Computed values

Cu6ZnGa2 (space group C2/m, monoclinic) by r²SCAN -> permittivity at 633 nm (ε1) -14, permittivity at 633 nm (ε2) 12
BaCaSn2O6 (space group Pmn21), 119Sn Mössbauer spectrum by r²SCAN -> isomer shift against CaSnO3 or SnO2 (Sn) 0.09 mm/s, quadrupole splitting (Sn) -0.13 mm/s, field gradient Vzz (Sn) 1.49 ×10²¹ V/m², field gradient's asymmetry (Sn) 0.45